An In atom (bonded to 5 O at 2.09 to 2.17 Å) in InGaZnO<sub>4</sub> (amorphous, low density, 5.24 g/cm³) (defect-free, quenched sample 3) was studied in r2SCAN meta-GGA (remark: such values missed their lab check, which had only other elements; a learned potential made the glass), where its ¹¹⁵In nuclear quadrupole coupling constant (C_Q) equals 249 MHz and its EFG asymmetry parameter η equals 0.26.